First-principles data

We ran RPBE on In solute in the Σ19 (331)/[1-10] symmetrical tilt grain boundary of fcc Cu (one impurity atom per 1.11 nm²) (remark: the same calculation in r2SCAN missed its lab check) and found that its impurity segregation energy from substitutional solution in bulk copper, energetically most favourable site (negative if bound) is -0.39 eV.